Simulation summary

1. PdHF$_6$ (space group C2/m), (001)-plane biaxial strain: -1.5%: r2SCAN+D3(BJ) energy relative to the unstrained structure 1.811 meV atom⁻¹, ⟨σ$_∥$⟩ (tension positive) -0.781 GPa
2. CuScSeTe (space group R3m), -1.5% uniaxial strain along [11-20]: DFT-PBEsol energy relative to the unstrained structure 0.737 meV atom⁻¹, σ$_{uniaxial}$ (tensile > 0) -0.586 GPa